Computed values

DD-PBE0 on HSE06 geometries predicts that the Hf_Ga defect in 3C-GaP (charge 0, spin 1/2, about D2 symmetry, nucleus: Ga with 4 P at 2.35 to 2.36 Å, 7.74 Å from the atom with the most spin, mean of 4 alike) has a net spin on the atom (in its Voronoi cell) of 0.003 electrons. RPBE on r²SCAN geometries gives the Zn_Ti defect in orthorhombic Si1 Ti1 [Pnma] (rich limits from the elemental reference phases or the onset of spontaneous vacancy formation, neglecting secondary compound phases) (remark: not checked against measurements) a solution energy (Ti-rich, Zn from bulk Zn) of 3.06 eV and a solution energy (Si-rich, Zn from bulk Zn) of 1.58 eV. harmonic transition-state theory on r²SCAN+rVV10//rev-vdW-DF2 gives the reaction RhF6* → RhF5* + F* on Rh(111) precovered with 23.8 B per nm² (1.01 nm² cell) (remark: the same calculation in rev-vdW-DF2 missed its lab check on clean surfaces' barriers; the surface itself rearranges; the layer rearranges into a lower form than its reference; an adsorbed state may be short-lived; the layer has a lower arrangement that the search missed; counts from the reactant's rearranged layer; the slab's lower magnetic state isn't used; may be too fast, as any rise to the separated fragments isn't counted) a log10 of the forward rate constant in s⁻¹ (200 °C) of 11.0, a log10 of the forward rate constant in s⁻¹ (300 °C) of 11.3 and a log10 of the forward rate constant in s⁻¹ (400 °C) of 11.5. r²SCAN ΔSCF on r²SCAN+rVV10 geometries gives a Cl atom (bonded to 3 Pt of the surface) of the adsorbed product of the step TaCl5 → TaCl4* + Cl* on Pt(111) (clean surface) (surface coverage 0.94 nm⁻²) (remark: its lab check passed, but had no case like this; the program warned about the relaxation's electronic state; the product may have lower forms) a core-level Cl 2p3/2 binding energy (from the Fermi level, calibrated to one measured line) of 198.38 eV. r²SCAN molecular dynamics gives the recoil ejection of Cu from the surface of copper (110) (clean starting surface, added chlorine coverage 11.2 nm⁻²) (outward normal kick, Cu site with 3 Cu-Cu and 3 Cu-Cl bonds to the surface, 0.84 Å down from the uppermost atom, 0.72 nm² surface cell at 0 K) (remark: not checked against measurements) an outward kinetic energy left to the CuCl once it has escaped (estimated after a recoil of 4.862 eV) of 0.12 eV, an outward kinetic energy left to the CuCl once it has escaped (estimated after a recoil of 5.148 eV) of 0.42 eV, an outward kinetic energy left to the CuCl once it has escaped (estimated after a recoil of 6.646 eV) of 1.30 eV and an outward kinetic energy left to the CuCl once it has escaped (estimated after a recoil of 7.51 eV) of 1.35 eV. PBEsol on HSE06 geometries predicts that the Cl_C-Be_Si complex in 4H-SiC (4H polytype, charge 0, spin 1/2, on the hexagonal site of C and the quasi-cubic site of Si, about C1 symmetry, nucleus: Si with 4 C at 1.88 to 1.89 Å and 1 Si at 2.63 Å, 2.63 Å from the atom with the most spin) (remark: rough, as it's sensitive to the k-mesh; the isotropic part lacks core polarization) has an isotropic ²⁹Si hyperfine coupling a of -44.0 MHz and an axial ²⁹Si hyperfine coupling b (A∥ = a + 2b) of -1.52 MHz. HSE06 predicts that a V_O defect in the vicinity of the interface between Al2O3 and the In-terminated (001) surface of InP (3.3 Å into the amorphous Al2O3 from interface 2, the lower cation-terminated (001) face of InP against Al2O3, at a site bonded to 3 Al, Fermi level at the VBM of InP, against O2 molecules) (remark: one site in one model; not checked against measurements) has a formation energy (charge +1) of 5.52 eV and a formation energy (charge 0) of 6.48 eV. RPBE on r²SCAN geometries predicts that Ta diffusion by exchange with a vacancy in cubic Ru1 Ti1 [Pm-3m] (Ta substituting for Ru together with an Ru vacancy as the initial state, whose lowest-energy solute-vacancy complex places Ta on an Ti site) (remark: the same calculation in r2SCAN missed its lab check; an upper bound) has an activation energy of diffusion at a fixed vacancy concentration of 3.89 eV.